First-principles data

(010)-oriented Sn3Pd2Ca3 surface (space group C2/m, monoclinic), 9.2 Å thick film by hybrid DFT (HSE06) (remark: doubtful: the cells may differ in a second way, such as a distortion that only some of them made, so their differences needn't come from the stated change) -> work function φ 3.06 eV
Sc4Zr5 (space group I4/mmm), (100) surface, 9.5 Å film by DFT (PBEsol) -> work function φ 3.24 eV
La3Ni3Ge2 (space group Cmcm), (001) surface, 7.9 Å film by DFT (r2SCAN) -> work function φ 3.20 eV
(110)-oriented Ga2RhSc3 surface (space group P4/mmm, tetragonal), 7.0 Å thick film by DFT (PBEsol) -> work function φ 3.93 eV
(110)-oriented AlZnMg3 surface (space group C2/m, monoclinic), 8.3 Å thick film by hybrid DFT (HSE06) -> work function φ 3.52 eV
(101)-oriented NiIr4Mo5 surface (space group P4/mmm, tetragonal), 10.8 Å thick film by DFT (PBEsol) -> work function φ 4.50 eV
(100)-oriented CoTiGe2 surface (space group P4/nmm, tetragonal), 5.5 Å thick film by optPBE-vdW -> work function φ 4.43 eV
MnAl (space group I41/amd), (101) surface, 13.2 Å film by DFT (r2SCAN) -> work function φ 4.00 eV
nickel metasilicate (NiSiO3) (space group C2/c, monoclinic), (001) face, 4.9 Å thick film by optB88-vdW -> work function φ 5.89 eV
Ni3AsS, slab model of the (010) surface, ~13 Å thick, indexed on the ordered crystal's axes, outermost S replaced by Se by DFT (PBEsol) -> work function φ 4.64 eV
(010)-oriented Y3Si surface (space group Pnma, orthorhombic), 9.0 Å thick film by hybrid DFT (HSE06) -> work function φ 3.07 eV
(311)-oriented L12 Ir3Ta surface (space group Pm-3m, cubic), 3.5 Å thick film by MS-PBEl -> work function φ 4.62 eV
(100)-oriented InPt2Sr2 surface (space group C2/c, monoclinic), 19.9 Å thick film by vdW-DF3-opt2 -> work function φ 3.10 eV
(110)-oriented GaNiPdSc surface (space group F-43m, cubic), 4.3 Å thick film by DFT (PBEsol) -> work function φ 3.66 eV
V2Te3, Bi substituting for Te (Bi_Te) (site 1 of 3) in a sheet, Bi doping level: 8.33% by r2SCAN+SOC (remark: doubtful) -> work function φ 4.57 eV
(100)-oriented GaIr2Ca2 surface (space group Immm, orthorhombic), 8.0 Å thick film by DFT (r2SCAN) -> work function φ 3.22 eV